At the DFT-HSE06 level, PtSnHfSeS5 [P1] (remark: doubtful: it includes the strain energy of another functional's geometry) shows an excess enthalpy over a mechanical mixture of P312 HfSnPtS6 and P312 HfSnPtSe6 of -1.157 meV atom⁻¹.